Computed values

compound & system & theory & remark & reactive adsorption energy from the gas (negative if exothermic) [eV] \\
\hline
COS adsorbed on α-cristobalite SiO2(101) with 2.4 OSiMe3 and 2.4 OH per nm² & coverage 0.61 per nm², reacted: C2H3SO (with CH3 from the surface, on Si) & r2SCAN+rVV10 & not checked against measurements; one of several forms of this termination; other products may be lower & -0.84 \\
trisilylamine adsorbed on bare monoclinic ZrO2(-111) & coverage 0.75 per nm², reacted: split into SiH3 (on O) and Si2NH6 (on Zr), 1 Si-N bond opened & ωB97M-V//r2SCAN+rVV10 & not checked against measurements; other products may be lower & -2.64 \\
atomic H adsorbed on Si(110), with one H on each top Si atom & coverage 0.80 per nm², reacted: H2 (with H from the surface, unbound) & ωB97M-V//r2SCAN+rVV10 & not checked against measurements; other products may be lower & -1.03 \\
SiH$_4$/Ti(0001), clean surface & coverage 0.84 per nm², reacted: split into SiH (on Ti) and 3 × H (on Ti), 3 Si-H bonds opened & rev-vdW-DF2 & the same calculation in r2SCAN+rVV10 missed its lab check; the program warned about an electronic state & -4.42 \\
MeSH adsorbed on bare Ru(0001) & coverage 0.99 per nm², reacted: split into CH3S (on Ru) and H (on Ru), 1 S-H bond opened & r2SCAN+rVV10 & this method missed its lab check; other products may be lower & -3.22 \\
butanal adsorbed on amorphous Si3N4 with 4.3 NH2 and 4.3 NH per nm² & coverage 0.86 per nm², reacted: its O on 1 Si, 1 of its C on 1 N, inserted into a surface bond, and in the surface 1 Si-N bond opened & r2SCAN+rVV10 & not checked against measurements; one small patch, and a learned potential made the glass; the surface is metastable, as it has a lower form; other products may be lower & -1.65 \\
hexafluoroacetylacetone (enol) adsorbed on bare amorphous InGaZnO4 & coverage 0.86 per nm², reacted: split into C5HO2F6 (on In and Zn) and H (on O), 1 O-H bond opened & RPBE-D3//r2SCAN+rVV10 & not checked against measurements; one small patch, and a learned potential made the glass; other products may be lower & -1.85 \\
EtI adsorbed on bare W(110) & coverage 0.88 per nm², reacted: split into C2H5 (on W) and I (on W), 1 I-C bond opened & vdW-DF2 & the same calculation in r2SCAN+rVV10 missed its lab check; other products may be lower & -2.19 \\
MeOH adsorbed on bare AlN(10-10) & coverage 1.08 per nm², reacted: split into CH3O (on Al) and H (on N), 1 O-H bond opened & RPBE-D3//r2SCAN+rVV10 & not checked against measurements; other products may be lower & -2.81 \\
acetylacetone (enol) adsorbed on hydroxylated monoclinic HfO2(-111), with 2.3 terminal OH and 2.3 bridging OH per nm² & coverage 0.76 per nm², reacted: split into C5H7O2 (on Hf) and H (on O), 1 O-H bond opened & HSE06-D3//r2SCAN+rVV10 & not checked against measurements; other products may be lower & -2.03 \\
AlMe2Cl adsorbed on bare rutile SnO2(110) & coverage 0.78 per nm², reacted: split into AlCH3Cl (on O) and CH3 (on O), 1 Al-C bond opened & RPBE-D3//r2SCAN+rVV10 & not checked against measurements; electrons probably enter the slab's conduction band, so it's sensitive to the cell and method; depends on the slab's thickness; counts from the monomer, though the vapour can be largely dimers; other products may be lower & -3.95 \\
C2H4 adsorbed on Si0.5Ge0.5(100)-(2×1), with one H on each dimer atom & coverage 0.82 per nm², reacted: C2H5 (with H from the surface, on Si) & r2SCAN+rVV10 & not checked against measurements; one random arrangement of the alloy; other products may be lower & -1.64 \\
HBr/β-Ga$_2$O$_3$(010) (clean surface) & coverage 0.73 per nm², reacted: split into Br (on Ga) and H (on O), 1 Br-H bond opened & HSE06-D3//r2SCAN+rVV10 & not checked against measurements; the surface is metastable, as it has a lower form; other products may be lower & -2.99 \\
Zn(iPr)2 adsorbed on bare Cu(111) & coverage 0.67 per nm², reacted: split into ZnC3H7 (on Cu) and C3H7 (on Cu), 1 Zn-C bond opened & rev-vdW-DF2 & the same calculation in r2SCAN+rVV10 missed its lab check; other products may be lower & -1.21 \\
HCl molecule adsorbed on an amorphous Si$_2$N$_2$O surface bearing 1.7 NH$_2$, 3.4 OH and 3.4 NH per square nanometer & coverage 0.85 per nm², reacted: split into Cl (unbound) and H (on N), 1 Cl-H bond opened & RPBE-D3//r2SCAN+rVV10 & not checked against measurements; one small patch, and a learned potential made the glass; the surface is metastable, as it has a lower form; other products may be lower & -0.98 \\
MoCl$_5$ on the hydroxylated (0001) face of alpha-phase Al$_2$O$_3$ bearing 15.3 bridging OH nm⁻² & coverage 0.73 per nm², reacted: MoOHCl5 (with OH from the surface, unbound) & rev-vdW-DF2//r2SCAN+rVV10 & not checked against measurements; other products may be lower & -1.19 \\